DFT results

## non-crystalline InGaZnO4, O atom (bonded to 2 In and 2 Zn at 1.97 to 2.17 Å), defect-free, quenched sample 4
r2SCAN with semicore states results
remark: such values missed their lab check; a learned potential made the glass
NQCC C_Q for ¹⁷O: 3.32 MHz